When the bimolecular surface reaction of Zn(C2H5)2F and RuF4 adsorbates to Ru(C2H5)F4 and Zn(C2H5)F adsorbates on the (0001) face of ruthenium is calculated with r²SCAN+rVV10//rev-vdW-DF2 (remark: the same calculation in rev-vdW-DF2 missed its lab check; only an estimate, as no saddle converged), the activation barrier from the separately adsorbed reactants is 0.82 eV. When CH$_{2}$CHCO* + O* -> CH$_{2}$CCO* + OH* on Rh (111) is calculated with optB88-vdW//rev-vdW-DF2 (remark: the same calculation in rev-vdW-DF2 missed its lab check), the activation barrier from the separately adsorbed reactants is 1.71 eV.